Task: estimate the SevenNet-l3i5 (machine-learned potential) result for Zn2SnGeO6 in R3, no. 146.
Answer: incompressibility 179 GPa

Task: estimate the PBEsol result for ordered In0.75Ga0.25H3 in R-3m, no. 166.
Answer: incompressibility 27 GPa

Q: What does PET-OMat-S (machine-learned potential) give for GaVCGe in R3m, no. 160?
A: The incompressibility is 98 GPa.

Q: What does LDA give for YScP2 in P4/mmm, no. 123?
A: The incompressibility is 103 GPa.

Task: estimate the PET-OMat-S (machine-learned potential) result for Ni3Cu3Sn2 in Pm, no. 6.
Answer: incompressibility 139 GPa

Q: What does PET-OMat-S (machine-learned potential) give for Zn4Te2SSe in P1?
A: The incompressibility is 51 GPa.

Task: estimate the PBE+D3(BJ) result for HfSSe in P3m1, no. 156.
Answer: incompressibility 38 GPa

Task: estimate the LDA result for tin(II) bromide (SnBr2) in P-3m1, no. 164.
Answer: incompressibility 21 GPa

Q: What does MACE-MPA-0 (machine-learned potential) give for Ni7Ru in Fm-3m, no. 225?
A: The incompressibility is 217 GPa.

Task: estimate the GFN1-xTB (tight binding) result for bcc germanium (P = 0.5 GPa).
Answer: incompressibility 108 GPa
Experimentally, Ge (Fd-3m) at ambient pressure has a bulk modulus of 77.2 GPa (isothermal).

Q: What does SevenNet-l3i5+D3(BJ) (machine-learned potential) give for ordered Mg0.5Cd0.5S in I-42d, no. 122?
A: The incompressibility is 58 GPa.

Q: What does LDA give for α-tin telluride?
A: The incompressibility is 50 GPa.
In experiments on SnTe (cubic, Fm-3m), the bulk modulus is 43.5 GPa (300 K).

Q: What does SevenNet-0 (machine-learned potential) give for Ta2NbC3 in Immm, no. 71?
A: The incompressibility is 307 GPa.

Q: What does PBE+D3(BJ) give for Cd3S2Se in C2, no. 5 (remark: doubtful)?
A: The incompressibility is 12 GPa.

Q: What does r2SCAN give for BaSeS in Cc, no. 9?
A: The incompressibility is 35 GPa.

Q: What does PBE give for Sc2InN3 in I4/mmm, no. 139?
A: The incompressibility is 183 GPa.